Compound; Symmetry; Functional; net magnetic moment μ [μB per atom]
FeSbO4; P-421m; DFT (r2SCAN); 0.00
D03 Fe3Ga; -; DFT (PBE); 1.54
KCrBr3; C2/c, No. 15; DFT (r2SCAN); 0.00
ScZrIn2; P4/mmm; DFT (r2SCAN); 0.14
Co5S6; R-3; DFT (r2SCAN); 0.09
LiNiO2; C2/m, No. 12; r²SCANh; 0.00
LiIn5Se8; P-42m, No. 111; DFT (r2SCAN); 0.00
Li4PbO4; C2; DFT (r2SCAN); 0.00
ScHf2TiTe2; C2/m, No. 12; r²SCAN+rVV10; 0.00
NaLiBa2F6; P4/mmm, No. 123; DFT (r2SCAN); 0.00
Fe2UO6; P-31c, No. 163; DFT (r2SCAN); 0.00
RbRh2P2; I4/mmm, No. 139; DFT (r2SCAN); 0.00
Lu2CdSe4; Fd-3m, No. 227; r²SCAN+rVV10; 0.00
Lu2CdS4; Fd-3m; DFT (r2SCAN); 0.00
Re2Co2BeSi; C2/m; DFT (r2SCAN); 0.00
La2IrSi2; P4/mbm, No. 127; DFT (PBE); 0.00
Ti2ON; R-3m, No. 166; DFT (PBE); 0.00
BaNiCrS3; Cmcm, No. 63; DFT (r2SCAN); 0.33
UPuCl8; I-4, No. 82; r²SCAN+U; 0.60
Hf2N2S; P-3m1, No. 164; DFT (r2SCAN); 0.00
Ti2TaB6; P6/mmm, No. 191; DFT (PBE); 0.00
Ta3MoB4; Pmm2, No. 25; DFT (r2SCAN); 0.00
K2AgTaS4; Fddd, No. 70; DFT (PBE); 0.00
BaMn2SiP; I4mm, No. 107; DFT (r2SCAN); 0.00
Co7Ni; P-3m1, No. 164; DFT (r2SCAN); 1.65
ThPt2Si2; P4/nmm, No. 129; DFT (r2SCAN); 0.00
CsRb3Cu2P2; Pm; DFT (r2SCAN); 0.00
K3CoO2(O2); Pmmm, No. 47; hybrid DFT (HSE06); 0.25
RaLu2Se2Br4; P21/m, No. 11; r²SCAN+rVV10; 0.00
Li2Ba2OTe2; I4/mmm, No. 139; r²SCAN+rVV10; 0.00
Ta2O4IBr; Amm2, No. 38; r²SCAN+rVV10; 0.00
Cu2GeSe3; C2, No. 5; DFT (r2SCAN); 0.00